With optB88-vdW, we obtain for PtTe [R3m] a density of states within about 0.2 eV of the Fermi energy of 0.531 states/eV per atom.

With optB88-vdW+U, we obtain for GdPd2In [Fm-3m] (+2% biaxial strain in the (001) plane) a density of states within about 0.2 eV of the Fermi energy of 0.591 states/eV per atom, an average Fermi velocity of 6.120 10⁵ m/s, a spin polarization near E_F of 3.20 %, a largest atomic spin magnetic moment of 6.914 Bohr magnetons, a strain energy of 4.529 meV per atom and a mean in-plane stress (negative in compression) of 1.999 GPa.

Calculations on CaVNiAs2 [I-4m2] (on the lattice of SrVNiAs2) with DFT-PBEsol yield a density of states within about 0.2 eV of the Fermi energy of 0.559 states/eV per atom, a spin polarization near E_F of 59.84 % and a largest atomic spin magnetic moment of 1.055 Bohr magnetons.

Calculations on the Ca-Ga-Al compound CaGa3Al4 [P4/mmm] with N12 yield a density of states within about 0.2 eV of the Fermi energy of 0.305 states/eV per atom.

Calculations on Ba4O3F [Pm-3m] with HISS yield a density of states within about 0.2 eV of the Fermi energy of 0.211 states/eV per atom.

With GW (G0W0 from PBEsol), we obtain for nickel disilicide (NiSi2) [Fm-3m] (+2.25% equibiaxial strain in (110)) a density of states within about 0.2 eV of the Fermi energy of 0.315 states/eV per atom and an average Fermi velocity of 4.867 10⁵ m/s.

With DFT (LDA), we obtain for Rb2NaCaF6 [Fm-3m] (at 9 GPa) (remark: doubtful: a missing or small moment may come from starting with too little spin, or none) a density of states within about 0.2 eV of the Fermi energy of 1.746 states/eV per atom.

Calculations on the W-Ag compound W5Ag [Cmmm] with DFT-HSE06 yield a density of states within about 0.2 eV of the Fermi energy of 0.553 states/eV per atom.

Calculations on Pt2B (platinum boride) [P6_3/mmc] with HISS+SOC yield a density of states within about 0.2 eV of the Fermi energy of 0.480 states/eV per atom.

With optB86b-vdW, we obtain for ZrTaW2Ge2 (zirconium tantalum tungsten germanide) [P4mm] (in the ZrTaV2Ge2 lattice) a density of states within about 0.2 eV of the Fermi energy of 0.515 states/eV per atom.

With DFT-HSE06, we obtain for Cu3Rh4Ge2 (copper rhodium germanide) [P-3m1] a density of states within about 0.2 eV of the Fermi energy of 0.535 states/eV per atom.

With BEEF-vdW, we obtain for HfIr2B2 [I4/mmm] a density of states within about 0.2 eV of the Fermi energy of 0.254 states/eV per atom.

Calculations on rock-salt zirconium(IV) carbide [Fm-3m] ((110) in-plane biaxial strain of +3%, no out-of-plane cell relaxation) with LDA+SOC yield a density of states within about 0.2 eV of the Fermi energy of 0.160 states/eV per atom and an average Fermi velocity of 5.291 10⁵ m/s.

Calculations on the Mn-Pd-Pb compound MnPd2Pb [Fm-3m] (+2.4% equibiaxial strain in (001)) with DFT-HSE06 yield a density of states within about 0.2 eV of the Fermi energy of 0.353 states/eV per atom, a spin polarization near E_F of -1.65 %, a largest atomic spin magnetic moment of 4.580 Bohr magnetons and a mean in-plane stress (negative in compression) of 1.805 GPa.

With DFT-HSE06, we obtain for NaCl-type gallium monotelluride (+0.75% equibiaxial strain in (001)) a density of states within about 0.2 eV of the Fermi energy of 0.395 states/eV per atom, an average Fermi velocity of 11.26 10⁵ m/s, a strain energy of -0.472 meV per atom and a mean in-plane stress (negative in compression) of -0.088 GPa.

With GFN1-xTB (tight binding), we obtain for Ge2SiC [P-4m2] (uniaxially strained by +1.5% along [110]) a density of states within about 0.2 eV of the Fermi energy of 0.092 states/eV per atom, a strain energy of 1.175 meV per atom and a uniaxial stress (+ tensile, − compressive) of 1.435 GPa.

With DFT (LDA), we obtain for IrZnGa [P-62m] a density of states within about 0.2 eV of the Fermi energy of 0.384 states/eV per atom.

With optB88-vdW, we obtain for the Y-In-Cu compound YInCu [I4mm] a density of states within about 0.2 eV of the Fermi energy of 0.700 states/eV per atom and an average Fermi velocity of 4.594 10⁵ m/s.

Calculations on VSnS2Se2 [P-3m1] with BEEF-vdW yield a density of states within about 0.2 eV of the Fermi energy of 0.292 states/eV per atom, a spin polarization near E_F of 86.78 % and a largest atomic spin magnetic moment of 1.271 Bohr magnetons.

With WC, we obtain for the Cu-Ag-Sn compound CuAgSn [P4/nmm] a density of states within about 0.2 eV of the Fermi energy of 0.395 states/eV per atom.

With DFT-PBEsol, we obtain for the W-Ti compound WTi4 [C2/m] a density of states within about 0.2 eV of the Fermi energy of 1.421 states/eV per atom, an isotropic shear modulus μ (Hill approximation) of 50.06 GPa, a Hill-averaged Young's modulus of 133.7 GPa, a ν_H of 0.335, a polycrystalline P-wave velocity of 5.128 km s⁻¹ and a polycrystalline transverse sound velocity of 2.553 km s⁻¹.

With DFT-r2SCAN, we obtain for the Sr-Mg-Al compound SrMgAl4 [P6/mmm] (+2% strain along the [11-20] axis, no transverse cell relaxation) a density of states within about 0.2 eV of the Fermi energy of 0.491 states/eV per atom.

With PBEsol+SOC, we obtain for cerium dicarbide (CeC2) [I4/mmm] a density of states within about 0.2 eV of the Fermi energy of 1.529 states/eV per atom.

With DFT-PBEsol, we obtain for Ti4MoWC4 (titanium molybdenum tungsten carbide) [Pm] ((001) in-plane biaxial strain of +1.5%, no out-of-plane cell relaxation) a density of states within about 0.2 eV of the Fermi energy of 0.422 states/eV per atom, a strain energy of 8.720 meV per atom and a mean in-plane stress (negative in compression) of 7.799 GPa.